YZnPO (R-3m), temperature: 300, mass of: Y, mass: 140.9; Boltzmann equation in the hybrid HSE06, with Y's mass set to 140.9; share of the lattice thermal conductivity that is tunnelling between modes at 300 K by the Boltzmann equation in HSE06, with one element's mass changed: 2.80 %; share of the heat-carrying phonons' scattering that is by four-phonon collisions at 300 K by the Boltzmann equation in HSE06, with one element's mass changed: 6.0 %; free path beyond which half of the heat is carried at 300 K by the Boltzmann equation in HSE06, with one element's mass changed: 51.1 nm; lattice thermal conductivity along a at 300 K by the Boltzmann equation in HSE06, with one element's mass changed: 8.14 W/(m K); lattice thermal conductivity along b at 300 K by the Boltzmann equation in HSE06, with one element's mass changed: 8.14 W/(m K); lattice thermal conductivity along c at 300 K by the Boltzmann equation in HSE06, with one element's mass changed: 4.99 W/(m K)
Cd2Ta2O7 (Fd-3m), temperature: 300, mass of: Cd, mass: 40.1; Boltzmann equation in the hybrid HSE06, with Cd's mass set to 40.1; share of the lattice thermal conductivity that is tunnelling between modes at 300 K by the Boltzmann equation in HSE06, with one element's mass changed: 41.46 %; share of the heat-carrying phonons' scattering that is by four-phonon collisions at 300 K by the Boltzmann equation in HSE06, with one element's mass changed: 29.8 %; free path beyond which half of the heat is carried at 300 K by the Boltzmann equation in HSE06, with one element's mass changed: 2.5 nm; lattice thermal conductivity along a at 300 K by the Boltzmann equation in HSE06, with one element's mass changed: 2.16 W/(m K); lattice thermal conductivity along b at 300 K by the Boltzmann equation in HSE06, with one element's mass changed: 2.16 W/(m K); lattice thermal conductivity along c at 300 K by the Boltzmann equation in HSE06, with one element's mass changed: 2.16 W/(m K)